When SiH4 adsorbed on Si-terminated MnP-type RhSi(011) (axes b < a < c) precovered with 12.6 Si per nm² (surface cell area 1.58 nm²) is calculated with rev-vdW-DF2 (remark: the search may have missed a lower arrangement of the layer), the intra-adsorbate Si–H bond length is 1.49 angstrom.
We ran rev-vdW-DF2 on SiH4 adsorbed on Si-terminated Mo3Si(110) precovered with 6.7 I per nm² (1.35 nm² cell) (remark: an adsorbed state may be short-lived) and found that its intra-adsorbate Si–H bond length is 1.49 angstrom.
When SiH3Cl adsorbed on Ni/Si-terminated NiSi(111) precovered with 1.3 iPr-amd per nm² (1.54 nm² cell, iPr-amd: N,N'-diisopropylacetamidinate) is calculated with rev-vdW-DF2 (remark: an adsorbed state may be short-lived), the intra-adsorbate Si–H bond length is 1.49 angstrom and the intra-adsorbate Si–Cl bond length is 2.10 angstrom.
When SiHOC(CH3)(CHC(CH3)(O)) on Rh(100) is calculated with rev-vdW-DF2 (remark: some starts fell apart, so it may be short-lived), the intra-adsorbate Si–H bond length is 1.51 angstrom.